Calculated properties

Crystal  Space group  Method  Lowest zone-center optical phonon frequency (negative if imaginary) [cm-1]
tetragonal lanthanum magnesium zinc nitride (La2MgZnN)  P4/mmm  HISS  -120.3